Computed values

Compound & System & Method & Remark & Si 2p BE (vs. 4H-SiC VBM, calibrated to one measured line) [eV] \\
\hline
polar-face SiO$_{2}$/4H-SiC interface model 4 & mean line of the regular Si atoms inside the amorphous SiO2 in a stack & r2SCAN ΔSCF on HSE06 geometries & one small model of the interface; includes this model's interface dipole & 102.45 \\